Computed values

Within r2SCAN+rVV10, a (001) superlattice of anatase TiO2 and SnO2 (2 and 2 cation planes in turn, stress-free, space group Pmma) (remark: not checked against measurements) is found to have an average bond length at the Sn sites of 2.036 angstrom, a shortest Sn–ligand distance of 1.995 angstrom, an effective number of nearest neighbors around Sn of 5.9, a Δr<sub>max</sub>(Sn) from the ideal site of 0.06 angstrom, an average bond length at the Ti sites of 1.968 angstrom and a shortest Ti–ligand distance of 1.922 angstrom. α-PbO2-type TiO2 with 6 Sn for Ti in 8 formula units (one quasi-random cell, stress-free, space group Pc) was studied in r2SCAN+rVV10 (remark: not checked against measurements; the α-PbO2-type cell's phonons weren't tested), where its average bond length at the Sn sites equals 2.059 angstrom, its effective number of nearest neighbors around Sn equals 5.9, its average bond length at the Ti sites equals 1.942 angstrom and its effective number of nearest neighbors around Ti equals 5.2.